Simulation summary

DFT-PBEsol gives Os4GeSi3 (P4/mmm) a cell volume per atom of 13 Å³/atom.